First-principles data

At the PBEsol level, orthorhombic CuNa2S4Sb (Fmm2) (remark: doubtful: it relaxed to a cell whose proportions differ from the given one's by over 8%) shows a mean atomic volume of 24 Å³/atom.

At the PBEsol level, tetragonal AuCuIn8Ni2 (P422) shows a mean atomic volume of 19 Å³/atom.

At the TM level, AgNbN2 (R-3m) shows a mean atomic volume of 13 Å³/atom.

At the r²SCAN level, Pd2AuAgSn4 (P-3m1) (+1.5% uniaxial strain along [0001]) shows a mean atomic volume of 22 Å³/atom.